Calculated properties

Within r2SCAN+U+rVV10, Cu4GeO6 (space group C2) is found to have a density of 5.15 g/cc and an E$_{hull}$ (compound itself excluded from the hull) of 82 meV/atom.
Within DFT (r2SCAN), W$_5$Si$_3$ (space group P4/nmm) is found to have an elastic shear modulus of 184 GPa and an elastic modulus of 451 GPa.
Pd (space group P$\bar{6}$2m) was studied in DFT (PBEsol), where its elastic shear modulus equals 47 GPa and its elastic modulus equals 130 GPa. In the lab, Pd (Fm-3m) shows a Young's modulus of 112 GPa (in tension). In the lab, Pd (fcc, Fm-3m) shows a shear modulus of 48 GPa (293 K).
Within DFT (r2SCAN), a (001)-oriented surface of Ni$_5$PdBe$_4$Zn$_3$ (space group I4mm) (no spin) is found to have a surface formation energy of 1.17 J m⁻².
Within hybrid DFT (HSE06), Na$_4$Mg$_2$Sn$_6$B$_9$N$_9$Se$_{10}$S$_6$ (space group P$\bar{6}$m2) is found to have a calculated lowest direct bandgap of 1.39 eV.
Within DFT (r2SCAN), full-Heusler Co$_2$VSi is found to have a density of 7.34 g/cc, an E$_{hull}$ (compound itself excluded from the hull) of -54 meV/atom, a cohesive energy per atom of 5.15 eV atom⁻¹ and a DOS at the Fermi level of 0.66 per eV per atom.
NaSr$_4$GeSe$_4$ (space group P$\bar{4}$) was studied in DFT (r2SCAN), where its net spin moment equals 0.00 μ_B/atom.
Within DFT (r2SCAN), MS2-LiB is found to have an elastic shear modulus of 34 GPa and an elastic modulus of 78 GPa.
La8Sc8SbAsSe20Br2 (space group P1) was studied in DFT (r2SCAN), where its density equals 5.35 g/cc, its E$_{hull}$ (compound itself excluded from the hull) equals 49 meV/atom and its cohesive energy per atom equals 5.13 eV atom⁻¹.
MgCdZn$_2$Se$_4$ (space group I$\bar{4}$2m) was studied in r2SCAN+rVV10, where its density equals 4.90 g/cc, its E$_{hull}$ (compound itself excluded from the hull) equals 22 meV/atom and its cohesive energy per atom equals 3.11 eV atom⁻¹.
BaSrCaH$_4$Cl$_2$ (space group I4mm) was studied in DFT (r2SCAN), where its formation enthalpy equals -1.42 eV atom⁻¹.
Within DFT (r2SCAN), Mg$_3$BeS$_4$ (space group Pmn2$_1$) is found to have a self-trapping energy for holes of 0.13 eV and a STH level depth of 0.96 eV.
Ba$_3$HfO$_5$ (space group P4/mmm) was studied in DFT (r2SCAN), where its weighted surface energy of the Wulff shape equals 0.72 J m⁻², its percentage of total facet area from the dominant form in the equilibrium morphology equals 43 %, its equilibrium crystal shape (ECS) flatness equals 1.42, its elongation of the Wulff polyhedron equals 1, its degree of sphericity of the equilibrium crystal habit equals 0.84 and its formation energy E$_f$ of 5 nm NPs equals -3.148 eV atom⁻¹.
Within DFT (r2SCAN), a neutral La vacancy in La4CuAu2As8 (space group P2) (La-rich) is found to have a defect formation enthalpy ΔH$_f$ of 5.76 eV.
Within DFT (r2SCAN), K$_3$BiO$_3$ (space group P2$_1$3) is found to have a weighted surface energy of the Wulff shape of 0.35 J m⁻², an equilibrium crystal shape (ECS) flatness of 1, an elongation of the Wulff polyhedron of 1, a degree of sphericity of the equilibrium crystal habit of 0.95 and a formation energy E$_f$ of 5 nm NPs of -1.453 eV atom⁻¹.
Within r2SCAN+rVV10, a (02$\bar{2}$1)-oriented surface of Ge$_{28}$Sb$_3$ (space group R3m) is found to have a surface formation energy of 1.08 J m⁻².
Within DFT (r2SCAN), TiW$_2$B$_4$ (space group P4$_2$/mmc) is found to have an average volume per atom of 9.5 Å^3/atom.
Within DFT (r2SCAN), Rb$_6$BaBi$_4$Zr$_4$O$_{18}$ (space group P2/m) is found to have a net spin moment of 0.00 μ_B/atom.
Within DFT (r2SCAN), PrNi2As2 (space group P4/nmm) is found to have an elastic shear modulus of 59 GPa and an elastic modulus of 154 GPa.
Within r2SCAN+rVV10, Cu$_2$SiSe$_3$ (space group P2$_1$/c) is found to have a density of 5.34 g/cc, an E$_{hull}$ (compound itself excluded from the hull) of 72 meV/atom and a cohesive energy per atom of 3.82 eV atom⁻¹. In the lab, Cu2SiSe3 (β, monoclinic, Cc) shows a density of 5.15 g/cm³.
Within r2SCAN+rVV10, NaSbO$_2$(OH)$_2$ (space group P$\bar{1}$) is found to have a density of 4.00 g/cc and a cohesive energy per atom of 4.02 eV atom⁻¹.
Within DFT (r2SCAN), Ba$_2$Gd$_5$Sb$_3$Te$_4$ (space group P3m1) is found to have an elastic shear modulus of 29 GPa and an elastic modulus of 74 GPa.
Within hybrid DFT (HSE06), Rb$_2$SrTaO$_3$F$_3$ (space group R3m) is found to have a calculated VBM–CBM gap of 6.33 eV.
TlBa$_6$Ru$_2$Nb$_3$O$_{18}$ (space group P$\bar{3}$m1) (face: (0 0 1)) was studied in r2SCAN+rVV10, with faces that a learned potential relaxed and DFT didn't, where its 5 nm particle formation energy from slabs optimized with a machine learning potential rather than DFT equals -2.633 eV atom⁻¹.
A (112)-oriented surface of Ba$_4$AgCu$_3$S$_4$F$_4$ (space group P$\bar{4}$2m) was studied in DFT (r2SCAN), where its surface formation energy equals 0.45 J m⁻².
Within DFT (r2SCAN), Ti$_3$VGa$_4$ (space group Pmma) is found to have a bulk modulus B of 122 GPa.
SrCaSeS (space group R3m) was studied in HSE06+D3, where its calculated lowest direct bandgap equals 3.77 eV, its calculated band-gap energy (incl. SOC) equals 2.88 eV, its density equals 3.89 g/cc and its E$_{hull}$ (compound itself excluded from the hull) equals 27 meV/atom.
Within G₀W₀@r2SCAN, Ga$_4$Al$_2$O$_7$ (space group Cmc2$_1$) is found to have a calculated difference between the direct and fundamental G0W0 band gaps without excitonic effects of 0.00 eV.
Within DFT (r2SCAN), a (118)-oriented surface of Pt$_4$Si (space group I4$_1$/amd) is found to have an E$_{vac}$ − E$_F$ of 5.39 eV.
Within DFT (r2SCAN), Ta$_5$W$_2$C$_5$ (space group I4/mmm) is found to have an elastic shear modulus of 191 GPa and an elastic modulus of 480 GPa.
Within DFT (r2SCAN), a (001)-oriented surface of ZrCuSb$_2$ (space group Pmmn) is found to have a surface formation energy of 0.62 J m⁻².
Within DFT (r2SCAN), Gd3Ni2B2N3 (space group I4/mmm) is found to have an elastic shear modulus of 108 GPa and an elastic modulus of 271 GPa.